{"compound": "YCoSc₆Br₁₂", "space_group": "No. 148", "method": "r2SCAN+rVV10", "net spin moment [μB/atom]": 0.00}
{"compound": "ZrTaSe₄", "space_group": "No. 10", "method": "DFT-r2SCAN", "volume [Å³ per atom]": 24.8}
{"compound": "Ti₂Ge(101) slab", "space_group": "No. 140", "method": "RPBE", "DFT (RPBE) adsorption energy for H* [eV]": -0.94, "adsorption energy of OH calculated with the RPBE functional [eV]": -1.73, "ΔE_H* − ΔE_OH* from RPBE [eV]": 0.79}
{"compound": "LiSr₂Ga₇", "space_group": "No. 115", "method": "DFT-r2SCAN", "volume [Å³ per atom]": 20.9}
{"compound": "Cu2MgIn2S5", "space_group": "I-42d", "method": "DFT-HSE06", "theoretical energy gap [eV]": 1.58}
{"compound": "Ba₆IrO₂(100) slab", "space_group": "No. 15", "method": "DFT-r2SCAN", "remark": "on (100), next to Ba and Ir", "r2SCAN final-state (FS) energy of H₂ split into neighbouring adsorbates [eV]": -1.17}
{"compound": "Be₄TeO₇", "space_group": "No. 216", "method": "DFT-HSE06", "theoretical energy gap [eV]": 3.67}
{"compound": "RuNbO₄", "space_group": "No. 65", "method": "DFT-r2SCAN", "shear modulus of elasticity [GPa]": 84, "elastic modulus (E) [GPa]": 228}
{"compound": "AlNbO₃", "space_group": "No. 148", "method": "r2SCAN+rVV10", "remark": "the magnetic order is undecided", "maximum local magnetic moment [μ_B]": 0.47, "magnetization [T]": 0.00}
{"compound": "Pa₃Pd₇P₄(112) slab", "space_group": "No. 12", "method": "RPBE", "DFT (RPBE) adsorption energy for H* [eV]": -0.39}
{"compound": "GaBF₄", "space_group": "No. 121", "method": "DFT-r2SCAN", "volume [Å³ per atom]": 15.3}
{"compound": "Zr3TaN4", "space_group": "Pm-3m", "method": "DFT-r2SCAN", "ΔEf [eV per atom]": -1.68}
{"compound": "PtCu₂₄Al₇", "space_group": "No. 44", "system": "Pt as a dilute alloying solute", "method": "DFT-r2SCAN", "remark": "with the Pt on Cu", "impurity solution enthalpy [eV]": -1.23, "enthalpy of solution of the dopant at saturation [eV]": 0.48, "solute misfit volume ΔV [Å^3]": 4.5, "Eb (solute–vacancy) [eV]": 0.16}
{"compound": "BaCdS2", "space_group": "Pnma", "method": "r2SCAN+rVV10", "ΔEf [eV per atom]": -1.63}
{"compound": "KSmO2", "space_group": "R-3m", "method": "DFT-r2SCAN", "ΔEf [eV per atom]": -2.91}
{"compound": "Zr₂CN(101̄4) slab", "space_group": "No. 166", "system": "sites: 1", "method": "RPA, on RPBE's structures", "ΔE_ads of OH at the RPA level [eV]": -0.86}
{"compound": "Ba₃Zn₄", "space_group": "No. 63", "method": "DFT-r2SCAN", "bulk modulus K [GPa]": 21}
{"compound": "PtGe₆₄", "space_group": "No. 166", "system": "Mnᵢ center", "method": "the study of a defect (r2SCAN, against HSE06's band edges)", "ΔEf of the defect at midgap under optimal growth conditions for its formation [eV]": 2.09, "interstitial formation energy at mid-gap (elemental reference) [eV]": 1.59}
{"compound": "B20 MnSi(100) slab", "method": "the study of adsorption in BEEF-vdW (on RPBE's structures)", "BEEF-vdW ensemble uncertainty in the H adsorption energy [eV]": 0.07, "standard deviation σ_BEEF of the binding energy of adsorbed CH₃ [eV]": 0.12, "standard deviation of E_ads(H) − E_ads(CH₃) over the BEEF-vdW ensemble [eV]": 0.05}
{"compound": "BiTiNbO₆", "space_group": "No. 1", "method": "r2SCAN+U", "shear modulus of elasticity [GPa]": 60, "elastic modulus (E) [GPa]": 153}
{"compound": "ordered Mg₀.₅Zn₀.₅O(010) slab", "space_group": "No. 26", "method": "the study of adsorption in HSE06 (starting from r2SCAN's structures)", "remark": "at this coverage", "hybrid-DFT (HSE06) adsorption energy for *H [eV]": 0.40}
{"compound": "Ca₃Ga₂N₄", "space_group": "No. 142", "method": "DFT-r2SCAN", "volume [Å³ per atom]": 13.8}
{"compound": "SrPd₂Pt₃(213̄1) slab", "space_group": "No. 191", "method": "DFT-PBEsol", "γ_surf [J/m2]": 1.71}
{"compound": "Ge₃Te₄", "space_group": "No. 166", "method": "r2SCAN+rVV10", "volume [Å³ per atom]": 27.2}